AuAgZr₄C₂ (No. 38)
functional: DFT-r2SCAN
states at the Fermi level: 0.62 per eV per atom

Zr₃Sc₂YN₆ (No. 12)
functional: DFT-r2SCAN
states at the Fermi level: 0.25 per eV per atom

YRh2Ge2 (P4/nmm)
functional: DFT-r2SCAN
states at the Fermi level: 0.53 per eV per atom

Ti4CBi2 (Pbam)
functional: DFT-r2SCAN
states at the Fermi level: 0.70 per eV per atom

Hf6Fe5Cu (Immm)
functional: DFT-r2SCAN
states at the Fermi level: 0.43 per eV per atom

TiRh2Pd (P4/mmm)
functional: DFT-r2SCAN
states at the Fermi level: 0.73 per eV per atom

ZnAg₂Ba (No. 160)
functional: DFT-r2SCAN
states at the Fermi level: 0.50 per eV per atom

ZnThGe₂ (No. 139)
functional: DFT-r2SCAN
states at the Fermi level: 0.12 per eV per atom

Ga₈Zn₂Cu₃ (No. 10)
functional: DFT-r2SCAN
states at the Fermi level: 0.28 per eV per atom

Al₆GaZn (No. 123)
functional: DFT-r2SCAN
states at the Fermi level: 0.32 per eV per atom

SnPt₄Ba₂Ge₃ (No. 115)
functional: DFT-r2SCAN
states at the Fermi level: 0.47 per eV per atom

antiperovskite AlTi₃N
functional: DFT-r2SCAN
states at the Fermi level: 0.78 per eV per atom